Simulation summary

Mn substituting for Ir at the coincidence interface of IrAl(110) with Ta-terminated WC-type TaN(0001), one solute atom per 1.14 nm², matched at 9:16 surface cells, rotated by 5.9°, TaN strained by -0.4% and -4.2% / DFT (PBEsol) (remark: not checked against measurements; an idealized interface, with no sites tried inside the TaN) / energy of the solute at its most stable segregation site minus that on a substitutional site in bulk IrAl 0.79 eV
P_Al at the IrAl(110)/α-quartz SiO2(0001) coincidence interface with O-terminated SiO2, one solute per 1.27 nm² of interface, lattice-matched at 10:6 surface cells with a 0° twist, mismatch strain of 1.4% and -0.6% taken up by SiO2 / RPBE (remark: not checked against measurements; an idealized interface, with no sites tried inside the SiO2; the partner has distorted) / energy of the solute at its most stable segregation site minus that on a substitutional site in bulk IrAl -2.46 eV
Ag substituting for Ir at the Σ3 (111)[1-10] symmetric tilt grain boundary in CsCl-type IrAl, one solute atom per 0.62 nm² / RPBE (remark: not checked against measurements) / energy of the solute at its most stable segregation site minus that on a substitutional site in bulk IrAl -0.82 eV